Computed values

Calculations on C7H7ClN2O3 in C2/c with HSE06 yield a theoretical direct band gap of 3.13 eV and a bandgap calculated with spin–orbit coupling (SOC) of 3.10 eV.